Computed values

## reaction Rh(EtCp)(cod)* → Rh(cyclo[C(CHCH3)CHCHCHCH])(cod)* + H* on Rh(211) precovered with 1.1 (EtCp) per nm², 1.78 nm² cell, cod: 1,5-cyclooctadiene
r2SCAN+rVV10//rev-vdW-DF2 results
remark: the same calculation in rev-vdW-DF2 missed its lab check on clean surfaces' barriers; an adsorbate's ring lies on the surface, and has nearly left its metal; the slab's lower magnetic state isn't used
ETS − EIS, with the adsorbed reactant as initial state: 0.47 eV

## R3m-phase InGaZnO₄ doped on the Zn site at Sb/(Sb + Zn) = 25 at.% (3.1×10²¹ Sb atoms/cm³), Ga/Zn layered crystal (distinct Ga and Zn layers), neutral dopant superlattice, pristine r2SCAN lattice constants, dopant site symmetry 1, without spin-orbit coupling
HSE06 on r2SCAN geometries results
remark: not checked against measurements; the host is distorted throughout the cell; another form is close in energy, and other methods may prefer it; one dopant per cell can't show mixed charge states
number of free electrons per dopant atom: 1

## fluorinated m-HfO₂(001) with 7.6 bridging F/nm², surface Hf atom (bonded to 4 O and 2 F, and to O of the adsorbate; 1.1 Å below the adsorbate-free surface's top heavy atom; one of 2 alike) beside intact adsorbed Mo(CO)6, at a coverage of 0.95/nm²
PBEsol ΔSCF on r2SCAN+rVV10 geometries results
remark: its lab check passed, but had no case like this; one of several forms of this termination; the surface is metastable, as it has a lower form; its calibration, in a metal, may not carry over; less sure for a transition metal in a compound
EB(Hf 4f7/2) (adsorbate-free surface E_vac = 0, calibrated to one experimental line): 22.29 eV

## GaAs, Mg_Ga–Si_Ga, charge 0, Cs symmetry, atom: the defect's Si, with 4 As as neighbours
r2SCAN results
on-site force constant along the stiffest axis (all other atoms fixed): 13.1 eV/Å²
on-site force constant along the intermediate principal axis (all other atoms fixed): 12.1 eV/Å²
minimum principal value of the onsite force-constant tensor Φii (all other atoms clamped): 11.6 eV/Å²

## rutile GeO₂ in P4₂/mnm, N_O center, M_tot = 0 μ_B at q = +5, M_tot = 1 μ_B at q = +4, metastable state at q = +4
DD-r2SCAN + one-dimensional multiphonon theory with HSE06 coupling results
remark: it has rearranged away from the named sites; the same atoms are lower as another defect; an unsure charge correction; from an extrapolated curve; near or past the s-wave limit, so it only shows fast capture; such values missed their lab check badly, and real capture can be far faster
direct nonradiative multiphonon electron capture cross section at T = 300 K, initial charge state +5: 9e-12 cm²

## a shorted capacitor of polar (Pca21) Hf0.5Zr0.5O2 (111) between Rh(111) electrodes, 6 cation planes thick, ordered alloy, fcc Rh strained to fit the film, abrupt single-domain model, polarization counted from cubic fluorite, with 1/2 O removed and 1/2 F added for each outermost cation at its top interface, polarized toward the top interface, at the interface that the polarization points away from
r2SCAN+rVV10 results
remark: not checked against measurements
areal density of contacts between hafnium in the film and rhodium in the electrode: 15.5 per nm²
d_min(Hf_film–Rh_electrode): 2.94 Å
⟨d⟩ of Hf(film)–Rh(electrode) contacts: 3.39 Å

## AlN, O_N–S_N, charge +1, spin 1/2, about C1 symmetry, nucleus: S with 4 Al at 2.21 to 2.28 Å, part of the defect, 2.28 Å from the atom with the most spin
r2SCAN on HSE06 geometries results
remark: this charge is never the stable one; the isotropic part lacks core polarization
isotropic ³³S hyperfine constant: -1.02 MHz
anisotropic ³³S hyperfine parameter b (A∥ = a + 2b): 0.04 MHz

## aqueous-phase oxidation of the germanium–silicon bond in Ge(OH)₃-SiH₃ (a model cluster for SiGe) using H₂O₂ as the oxidant along with HCl, +3 explicit H2O, [preassociated etchant] = 1 M, stepwise oxidation
ωB97M-V/SMD//B3LYP-D4 results
remark: this method missed its lab check
ΔGRC relative to isolated reactants (T = 25 °C): 9.3 kJ/mol
Gibbs energy of the first intermediate relative to the separated reactants (with the bond broken and nothing in its place, 25 °C): -31.7 kJ/mol
G(TS2) − G(separated reactants) at 25 °C (TS2: Si–O formation + 2 H transfers): 4.8 kJ/mol
free energy of INT2 (bond broken, no replacement group bound) with respect to the isolated reactants at 25 °C: -21.7 kJ/mol
relative free energy of intermediate 3 with respect to the isolated reactants (bond broken and not replaced, at 25 °C): -39.3 kJ/mol
Gibbs energy of the fourth transition state relative to the separated reactants (Ge-O forms, O-O breaks and 2 H transfers, 25 °C): 36.7 kJ/mol

## initially bare Si(100), with buckled dimers (p(2×2)), after adding 16.9 F per nm², one impact of a neutral 25 eV Ar atom, incident along the normal, aimed at a point 0.1 Å from the highest Si atom, on a line that passes 1.43 Å from F 0.7 Å above the top and 1.53 Å from F 0.7 Å above the top, slab at 0 K
r2SCAN molecular dynamics results
remark: the total energy wasn't well conserved; one trajectory, not a mean
kinetic energy of the atoms remaining in or on the target in the last MD frame (536 fs): 5.15 eV
potential energy change at the end of the simulation (536 fs): 8.87 eV
dissipated energy E_diss from damping that mimics the surrounding solid (end of run, 536 fs): 7.83 eV

## theta-Al₂O₃, Hf_Al–Mg_Al, charge -1, spin 1/2, on the Al site with 6 O at a mean 1.93 Å and the Al site with 6 O at a mean 1.93 Å, about C1 symmetry, nucleus: Mg with 6 O at 1.97 to 2.19 Å, part of the defect, 3.15 Å from the atom with the most spin
r2SCAN on HSE06 geometries results
remark: the isotropic part lacks core polarization
isotropic hyperfine constant a(²⁵Mg): 0.09 MHz
²⁵Mg axial hyperfine parameter b (A∥ = a + 2b): -0.07 MHz

## clean MgO(100), C atom (bonded to O and Mo; one of 5 alike) of intact adsorbed Mo(CO)6, at a coverage of 0.71/nm²
PBEsol ΔSCF on r2SCAN+rVV10 geometries results
remark: not checked against measurements; a bond of the surface opens; less sure, as electrons probably drifted into a level that the hole pulls down
core-level C 1s binding-energy shift relative to C bonded to O and Mo in gaseous hexacarbonylmolybdenum: -2.27 eV

## clean W(110), band of the C-O stretch of CO bonded to Mo (the 2nd highest in wavenumber of 3 such; one mode per cell) at the reacting site after the step Mo(CO)6 → Mo(CO)5* + CO*, cell covering 1.1 square nanometres
r2SCAN+rVV10 results
remark: not checked against measurements; the product may have lower forms
IIR per cell (E ⊥ surface): 3.3 km/mol

## ZnO, Cu_Zn–V_Zn, spin magnetic moments of 3 and 2 μB in charge states 0 and -1, respectively
HISS results
mass-weighted structural difference ΔQ = (Σ mi ΔR_i²)^½ between charge states 0 and -1: 2.78 amu^½ Å
max. atomic displacement, 0/-1: 0.18 Å

## rutile TiO₂ in P4₂/mnm, Rh_Ti center, spin magnetic moments of 3 and 2 μB in charge states +2 and +1, respectively
HISS results
remark: depends on the cell's size; from an extrapolated curve; such values missed their lab check
ΔE_rel at q = +2, initial geometry q = +1: 1.38 eV
S (q = +2, from the q = +1 geometry): 35

## HfSiO4 in I41/amd, P on Si's site next to Ti on Hf's site, charge -1, spin 1, about Cs symmetry, nucleus: O with 1 Si at 1.60 Å, 1 Hf at 2.16 Å and 1 Ti at 2.19 Å, 2.19 Å from the atom with the most spin, mean of 2 alike
r2SCAN on HSE06 geometries results
¹⁷O quadrupole coupling constant: -2.63 MHz
atomic spin population (Voronoi partitioning): 0.022 electrons

## amorphous ternary oxide containing gallium and zinc in a mole ratio of 5 to 1, O atom (bonded to 2 Ga and 1 Zn; 1.61 Å from the defect) at an O vacancy (charge +2; the missing O was bonded to 3 Ga; nearest metals Ga at 1.5 Å, Ga at 2.0 Å, Ga at 2.8 Å, Ga at 3.0 Å and Ga at 3.4 Å)
LAK on r2SCAN geometries results
remark: such values missed their lab check; a learned potential made the glass
oxygen-17 quadrupolar coupling C_Q: 5.82 MHz